Calculated properties

Si4C3Ge [Cm, monoclinic] / LDA (remark: doubtful: it includes the strain energy of another functional's geometry) / energy of formation: 0.54 eV per atom
ordered HfGe0.5Sn0.5 [R3m, rhombohedral] / WC / energy of formation: 0.00 eV per atom
VNiGeSi [Pmn21] / GGA-PBE (remark: doubtful: it includes the strain energy of another functional's geometry) / energy of formation: -0.15 eV per atom
CaTiO3 [R3m, rhombohedral] / AM05 / energy of formation: -3.31 eV per atom [experimental value: CaTiO3 (Pnma): formation enthalpy -3.4422 eV/atom (298 K)]
ordered Mg0.375Zn0.625O [Amm2, orthorhombic] / LDA / energy of formation: -2.19 eV per atom
NbMoSe3S [P3m1, trigonal] / GGA-PBEsol (remark: doubtful: it includes the strain energy of another functional's geometry) / energy of formation: -0.80 eV per atom
ordered CdSe0.8Te0.2 [C2/m, monoclinic] / PET-OMat-S (machine-learned potential) / energy of formation: -0.44 eV per atom
GeTa2C2Sn [P3m1] / LDA / energy of formation: 0.40 eV per atom